Calculated properties

Task: estimate the PBE result for ordered Zr0.25Ti0.75Si (Pmm2, No. 25).
Answer: lattice parameter a 3.681 Å, b-axis length 7.497 Å, cell length c 4.572 Å, ρ 4.569 g cm⁻³ and ⟨dNN⟩ 2.620 Å

Q: What does LDA give for Sc2CN (R-3m, No. 166)?
A: The density of states within about 0.2 eV of the Fermi energy is 0.495 states/eV per atom, the mean magnitude of the group velocity on the Fermi surface is 4.293 10⁵ m/s, the G_Hill is 105.1 GPa, the E_Hill is 267.6 GPa, the elastic tensor component C11 is 325.0 GPa and the elastic tensor component C12 is 144.5 GPa.

Q: What does PBE give for Ti2Pt2GeSi (R3m, No. 160) (-0.8% (0001) biaxial strain)?
A: The electron effective mass is 0.56 m_0.

Task: estimate the WC result for wurtzite GaAs (remark: doubtful: it includes the strain energy of another functional's geometry).
Answer: relative energy vs. the sphalerite-type polymorph 11.19 meV atom⁻¹

Task: estimate the PBE result for YAg2 (I4/mmm, No. 139) (+2.25% [110]/[001] shear strain).
Answer: density of states within about 0.2 eV of the Fermi energy 0.428 states/eV per atom, mean magnitude of the group velocity on the Fermi surface 5.563 10⁵ m/s, strain-induced change in total energy 0.940 meV atom⁻¹ and tangential stress 0.652 GPa

Q: What does PBE give for ScGaAl2N4 (Cm, No. 8) (at p = 5 GPa)?
A: The maximum distance from Al to its first-shell neighbors is 1.959 Å and the ΔV/V is -2.771 %.

Task: estimate the r2SCAN result for Pb2SnTiO6 (Fm-3m, No. 225).
Answer: volume 12.9 Å³ per atom

Q: What does PBE+D3(BJ) give for NbMo3S3Se2Te3 (Pm, No. 6) ([100] axis strained uniaxially by +0.75%) (remark: doubtful)?
A: The density of states within about 0.4 eV of the Fermi energy is 0.292 states/eV per atom.

Q: What does PBE+D3(BJ) give for cubic GaSb?
A: The enthalpy of formation is -0.13 eV atom⁻¹.
Experimentally, it has a formation enthalpy of -44 kJ/mol (zincblende, 298 K).

Q: What does PBEsol give for Ga6P3As2Sb (Cm, No. 8) (+1% (010) biaxial strain)?
A: The maximum distance from P to its first-shell neighbors is 2.433 Å and the lattice strain Δd/d0 of the (010) planes is -0.520 %.

Task: estimate the MACE-MPA-0+D3(BJ) (machine-learned potential) result for MgSnO3 (R32, No. 155).
Answer: enthalpy of formation -2.34 eV atom⁻¹

Q: What does PBE0 give for ScAl3O6 (R3, No. 146)?
A: The theoretical minimum direct band gap is 7.287 eV.

Task: estimate the r2SCAN result for Na2SrGeS4 (I-42m, No. 121) ([001] axis strained uniaxially by +3%).
Answer: strain-induced change in total energy 2.892 meV atom⁻¹ and longitudinal stress in uniaxial tension (+) or compression (−) 1.280 GPa

Task: estimate the Tersoff (force field) result for ordered Si0.5Ge0.5 (P3m1, No. 156) ([0001] axis strained uniaxially by -0.75%).
Answer: volume 21.2 Å³ per atom

Task: estimate the rev-vdW-DF2 result for Ni3S4 (Fd-3m) (+3% uniaxial strain along [111]).
Answer: density of states within about 0.4 eV of the Fermi energy 0.636 states/eV per atom

Task: estimate the PBEsol result for ZrTiGeSi3 (C2, No. 5) (+2% (001) biaxial strain).
Answer: density of states within about 0.2 eV of the Fermi energy 0.345 states/eV per atom